DFT results

Within HISS, Nᵢ-Hᵢ in monoclinic HfO₂ (net spin 1 μB at charge +1 and 0 μB at charge 0, in a metastable form at charge 0) (remark: one charge is never the lowest (negative U); the host also self-traps holes; such values missed their lab check) is found to have an emission FWHM at 0 K for hole capture in charge state 0 of 0.59 eV.